DFT results

Within r2SCAN+rVV10, Ge3Pb5 (space group Fmm2) (remark: doubtful: it includes the strain energy of another functional's geometry) is found to have a formation energy from the elements of 0.27 eV atom⁻¹. Within SevenNet-0 (machine-learned potential), Hf2Se3 (space group C2/m, monoclinic) is found to have a formation energy from the elements of -1.28 eV atom⁻¹. Within MACE-MPA-0 (machine-learned potential), V3Rh2 (space group C2/c) is found to have a formation energy from the elements of -0.24 eV atom⁻¹. Within RPA@r2SCAN, Sc2CF2 (space group R-3m) is found to have a formation energy from the elements of -2.60 eV atom⁻¹. Within RPA@r2SCAN, Zr2VAg (space group P4/mmm) is found to have a formation energy from the elements of 0.03 eV atom⁻¹. Within r2SCAN, CsNaLiNiO2 (space group I-4m2, tetragonal) is found to have a formation energy from the elements of -1.16 eV atom⁻¹. Within r2SCAN, TiRh4Al5 (space group P4/mmm, tetragonal) is found to have a formation energy from the elements of -1.02 eV atom⁻¹. CsAcTe2 (space group P6_3/mmc, hexagonal) was studied in SCAN+rVV10, where its formation energy from the elements equals -1.68 eV atom⁻¹.